Simulation summary

* trigonal InLiCs2Cl6 (P-3m1), -0.75% uniaxial strain along [1-100]: r2SCAN+D3(BJ)-ATM E_strained − E_unstrained 0.145 meV atom⁻¹, applied uniaxial stress (σ > 0 for tension) -0.220 GPa
* tetragonal SnGe5Si2 (I-4): GFN1-xTB (tight binding) V/N 24.4 A^3/atom